Simulation summary

tetragonal FeNi2Zn (P4/mmm) was studied in r2SCAN + spin-orbit coupling, where its spin magnetisation equals 0.98 T.

tetragonal Ti4Co5Ni (P4/mmm) was studied in r2SCAN + spin-orbit coupling, where its spin magnetisation equals 0.31 T.

Within r2SCAN + spin-orbit coupling, K3CrF6 (Fm-3m) is found to have a spin magnetisation of 0.21 T.

Within r2SCAN + spin-orbit coupling, K2LiMnP2 (Ibam) is found to have a spin magnetisation of 0.33 T.

Rb2NaTiF6 (Immm) was studied in r2SCAN + spin-orbit coupling, where its spin magnetisation equals 0.08 T.

cubic Nb6CoAl (Pm-3) was studied in r2SCAN + spin-orbit coupling, where its spin magnetisation equals 0.08 T.

Within r2SCAN + spin-orbit coupling, cubic Co24Ni5 (I-43m) is found to have a spin magnetisation of 1.75 T.

monoclinic MnNi2Zn2 (C2/m) was studied in r2SCAN + spin-orbit coupling, where its spin magnetisation equals 0.81 T.

Within r2SCAN + spin-orbit coupling, TiVO4 (Pmn21) is found to have a spin magnetisation of 0.17 T.

cubic ScCo2Sb (Fm-3m) was studied in r2SCAN + spin-orbit coupling, where its spin magnetisation equals 0.39 T.

Within r2SCAN + spin-orbit coupling, cubic VFe4Ir (F-43m) is found to have a spin magnetisation of 1.34 T.

Within r2SCAN + spin-orbit coupling, cubic ZrFe4Cu (F-43m) is found to have a spin magnetisation of 1.29 T.